Simulation summary

Q: What does PBEsol ΔSCF on r2SCAN+rVV10 geometries give for a surface N atom (bonded to H and Si, and to Si of the adsorbate; donating an H bond to N; level with the adsorbate-free surface's top heavy atom) beside the adsorbed product of the step N-H* + SiH2Cl2 → N-SiH2Cl* + HCl on β-Si3N4(0001) with 6.0 NH2 and 6.0 NH per nm² (coverage 0.67 per nm²) (remark: its lab check passed, but had no case like this; the product may have lower forms)?
A: The core-level N 1s binding energy (from the vacuum level of the adsorbate-free surface, calibrated to one measured line) is 401.72 eV and the core-level N 1s binding-energy shift (relative to the substrate's own line) is 1.17 eV.

Task: estimate the HSE06 ΔSCF on r2SCAN+rVV10 geometries result for an N atom (in C6H19AlHfN3O2; bonded to 2 C and Hf; one of 3 alike) of the adsorbed product of the step Al-O-H* + Hf(NMe2)4 → Al-O-Hf(NMe2)3* + HNMe2 (earlier: AlMe3 monomer binds at O-H and loses Me as CH4, then H2O replaces the grafted group's Me with OH, releasing CH4 (twice)) on α-cristobalite SiO2(101) with 4.9 single silanols per nm² (coverage 0.61 per nm²) (remark: its lab check passed, but had no case like this; the product may have lower forms).
Answer: core-level N 1s binding energy (from the vacuum level of the adsorbate-free surface, calibrated to one measured line) 403.37 eV